Task: estimate the HSE06+rVV10 on r²SCAN+rVV10 geometries result for Sc adatom on free-standing 1H-WS$_2$ monolayer with a WS_3 vacancy cut from the upper face, one W removed with three of its S neighbours (remark: the same calculation in r2SCAN+rVV10 missed its lab check).
Answer: adsorption energy at the most stable site, relative to the isolated atom (positive = bound) 6.33 eV, energy of the transition state for crossing the sheet, with the free atom as zero -6.07 eV, ΔE$_{min}$ (ref. adatom on pristine sheet) -4.89 eV and saddle-point energy for permeation through the sheet, relative to an adatom on the pristine sheet -4.64 eV